{"compound": "(201) α-Pt₃Nb surface", "method": "r²SCAN", "surface energy [J/m2]": 2.1}
{"compound": "(310) W₂Bi₂O₉ surface", "space_group": "Pbcn, #60", "method": "r²SCAN", "surface energy [J/m2]": 0.6}
{"compound": "(112̄0) rhombohedral germanium(II) selenide surface", "method": "r2SCAN+D4", "surface energy [J/m2]": 0.4}
{"compound": "(205̄) SbAs₃Te₆ surface", "space_group": "P2₁/m, #11", "method": "r2SCAN+rVV10", "surface energy [J/m2]": 0.2}
{"compound": "(101) CdPt surface", "space_group": "P4/mmm, #123", "method": "r²SCAN", "surface energy [J/m2]": 1.2}
{"compound": "LiAlTe2", "space_group": "I-42d", "system": "(101) surface", "method": "r2SCAN+rVV10", "surface energy [J/m2]": 0.5}
{"compound": "(211) Hg₃Ca₄Sb surface", "space_group": "Im3̄m, #229", "method": "r²SCAN", "surface energy [J/m2]": 0.7}
{"compound": "(101̄) TaZr₂C₂ surface", "space_group": "C2/c, #15", "method": "r²SCAN", "surface energy [J/m2]": 2.0}
{"compound": "(041) Rh₅Fe₂Si surface", "space_group": "Pbam, #55", "method": "r²SCAN", "surface energy [J/m2]": 2.2}
{"compound": "Tb3ThN4", "space_group": "Cmmm", "system": "(201) surface", "method": "r²SCAN", "surface energy [J/m2]": 1.1}
{"compound": "(111̄) Fe₇Ca₂O₁₁ surface", "space_group": "C2/m, #12", "method": "r2SCAN+U+rVV10", "surface energy [J/m2]": 1.3}
{"compound": "(010) Ba₇TiO₁₆ surface", "space_group": "Cm, #8", "method": "GGA-PBEsol", "surface energy [J/m2]": 0.7}
{"compound": "(101̄4) MgBi₄Te₇ surface", "space_group": "P3̄m1, #164", "method": "r2SCAN+rVV10", "surface energy [J/m2]": 0.5}
{"compound": "(101̄0) MoTiN₂ surface", "space_group": "P6₃/mmc, #194", "method": "r²SCAN", "surface energy [J/m2]": 2.1}
{"compound": "HfZr7N8", "space_group": "Fm-3m", "system": "(100) surface", "method": "r²SCAN", "surface energy [J/m2]": 1.6}
{"compound": "(011) wurtzite-kesterite CZSiS surface", "method": "r²SCAN", "surface energy [J/m2]": 0.4}
{"compound": "Cd4ZnTe5", "space_group": "R3m", "system": "(11-20) surface", "method": "r2SCAN+rVV10", "surface energy [J/m2]": 0.4}
{"compound": "ZnIn2Te4", "space_group": "I-4", "system": "(110) surface", "method": "r²SCAN", "remark": "may be polar", "surface energy [J/m2]": 0.4}
{"compound": "(113) Cd₂₄HgMg₇Te₃₂ surface", "space_group": "Fmm2, #42", "method": "r²SCAN", "surface energy [J/m2]": 0.4}
{"compound": "(121) Ni₄Hf₃Ge₄ surface", "space_group": "Immm, #71", "system": "spin-restricted", "method": "r²SCAN", "surface energy [J/m2]": 1.6}
{"compound": "(0001) InTi₂C surface", "space_group": "P6₃/mmc, #194", "method": "r²SCAN", "surface energy [J/m2]": 1.9}
{"compound": "(111̄) β-tetraphosphorus pentasulfide surface", "method": "r2SCAN+rVV10", "surface energy [J/m2]": 0.2}
{"compound": "WIr2", "space_group": "Cmcm", "system": "(001) surface", "method": "r²SCAN", "surface energy [J/m2]": 2.9}
{"compound": "Ti8O9", "space_group": "C2/m", "system": "(001) surface", "method": "r²SCAN", "surface energy [J/m2]": 1.4}